Simulation summary

| Formula | Symmetry | System | Functional | Remark | Result |
|---|---|---|---|---|---|
| amorphous InGaZnO4 (cooled at 3 K/ps) | - | metal with a share of the trapped electrons at an O vacancy holding one H (charge -1; with two electrons trapped on metals) | HSE06 ΔSCF on r²SCAN geometries | not checked against measurements; a learned potential made the glass; without the cell's charged background, about 0.2 eV higher per unit of positive charge; some sites may ionize in a larger cell; some sites include a lasting rearrangement of the glass; most sites are probably less stable than at charge +1 | In 3d ⟨ΔEb⟩ over 16 In sites (zero at the mean In binding energy of the film without defects) -0.37 eV; In 3d CLS (min. of 16 In sites, site BE minus average In BE in the defect-free film) -0.67 eV; maximum ΔEB(In 3d) over 16 In-occupied sites, referenced to the mean for In in the defect-free film -0.01 eV; mean shift in In 3d core-electron binding energy (ΔCEBE) across the 4 sites whose first coordination shell is 3 O, measured from the In average in the defect-free film -0.26 eV; mean shift in In 3d core-electron binding energy (ΔCEBE) across the 4 sites whose first coordination shell is 4 O, measured from the In average in the defect-free film -0.48 eV; mean shift in In 3d core-electron binding energy (ΔCEBE) across the 4 sites whose first coordination shell is 5 O, measured from the In average in the defect-free film -0.53 eV |
| bixbyite indium oxide | Ia-3, #206 | Hg_{In} center, charge +1, on the In site with 6 O at 2.13 to 2.23 Å, atom: In with 6 O at 2.11 to 2.27 Å, 3.4 Å from the defect | r²SCAN ΔSCF | such values missed their lab check, which had only other elements | ΔEB(In 3d) relative to the same site in the perfect lattice 0.45 eV; In 3d XPS chemical shift vs. the mean of all indium sites in the defect-free crystal 0.46 eV; In 3d BE shift due to initial-state effects, relative to the same lattice site in the pristine bulk 0.52 eV; core-hole screening component of the indium 3d XPS chemical shift vs. the same crystallographic site in the defect-free crystal -0.07 eV |
| amorphous InGaZnO_x (In/Ga/Zn molar ratio 2/1/1) | - | In atom (with a share of the trapped electrons; neighbours O at 2.09, 2.17, 2.18, 2.21 and 2.42 Å; nearest metal Ga at 2.80 Å; 2.01 Å from the defect) at an O vacancy (charge 0; the missing O was bonded to 2 In, 1 Ga and 1 Zn; nearest metals Ga at 1.7 Å, In at 2.0 Å, In at 2.2 Å, Zn at 2.2 Å and Zn at 3.1 Å) | HSE06 ΔSCF on r²SCAN geometries | not checked against measurements; a learned potential made the glass; it may ionize in a larger cell | ΔBE(In 3d) relative to the In mean in the defect-free film -0.70 eV |
| amorphous InGaZnO_x (In/Ga/Zn molar ratio 10/1/1) | - | In atom (neighbours O at 2.08, 2.10, 2.19, 2.19 and 2.20 Å; nearest metal Ga at 3.08 Å; 1.92 Å from the defect) at an O vacancy (charge +2; the missing O was bonded to 3 In; nearest metals In at 1.9 Å, In at 2.2 Å, In at 2.6 Å, In at 3.5 Å and In at 3.7 Å) | LAK ΔSCF on r²SCAN geometries | not checked against measurements; a learned potential made the glass; the structure isn't a minimum in HSE06; includes a lasting rearrangement of the glass; without the cell's charged background, about 0.2 eV higher per unit of positive charge | ΔBE(In 3d) relative to the In mean in the defect-free film 0.20 eV |
| amorphous InGaZnO_x (In/Ga/Zn molar ratio 1/4/1) | - | In atom (with a share of the trapped electrons; neighbours O at 2.10, 2.14, 2.21 and 2.57 Å; nearest metal Ga at 2.67 Å; 1.56 Å from the defect) at an O vacancy holding one H (charge -1; as H on metal; the missing O was bonded to 1 In and 2 Ga; nearest metals Ga at 1.5 Å, In at 1.6 Å, Ga at 2.3 Å, Ga at 3.3 Å and Zn at 3.6 Å) | LAK ΔSCF on r²SCAN geometries | not checked against measurements; a learned potential made the glass; metals trap two of the electrons, and in HSE06 such forms are almost never as stable as charge +1; without the cell's charged background, about 0.2 eV higher per unit of positive charge | ΔBE(In 3d) relative to the In mean in the defect-free film -0.32 eV |
| amorphous InGaZnO_x (In/Ga/Zn molar ratio 3/1/1) | - | In atom (neighbours O at 2.03, 2.03, 2.14, 2.23 and 2.23 Å; nearest metal Ga at 3.05 Å; 2.49 Å from the defect) at an O vacancy (charge +2; the missing O was bonded to 2 In and 2 Zn; nearest metals Zn at 2.2 Å, In at 2.4 Å, In at 2.5 Å, Zn at 2.7 Å and Ga at 3.4 Å) | r²SCAN ΔSCF | not checked against measurements; a learned potential made the glass; without the cell's charged background, about 0.2 eV higher per unit of positive charge | ΔBE(In 3d) relative to the In mean in the defect-free film 0.34 eV |
| non-crystalline In-Ga oxide of metal composition In:Ga = 1:1 | - | In atom (neighbours O at 2.04, 2.06, 2.09 and 2.23 Å; H at 1.87 Å; nearest metal Ga at 3.00 Å; 1.87 Å from the defect) at an O vacancy holding one H (charge +1; as H on metal; the missing O was bonded to 3 In; nearest metals In at 2.0 Å, In at 2.1 Å, In at 2.5 Å, Ga at 3.2 Å and In at 3.5 Å) | LAK ΔSCF on r²SCAN geometries | not checked against measurements; a learned potential made the glass; without the cell's charged background, about 0.2 eV higher per unit of positive charge | ΔBE(In 3d) relative to the In mean in the defect-free film 0.12 eV |
| amorphous InGaZnO_x (In/Ga/Zn molar ratio 4/2/3) | - | In atom (neighbours O at 2.11, 2.13, 2.20, 2.33 and 2.34 Å; H at 1.81 Å; nearest metal Ga at 2.97 Å; 1.81 Å from the defect) at an O vacancy holding two H (charge 0; as two H on metals; the missing O was bonded to 3 In and 1 Zn; nearest metals Zn at 2.1 Å, In at 2.2 Å, In at 2.3 Å, In at 2.5 Å and Zn at 3.1 Å) | HSE06 ΔSCF on r²SCAN geometries | not checked against measurements; a learned potential made the glass | ΔBE(In 3d) relative to the In mean in the defect-free film -0.10 eV |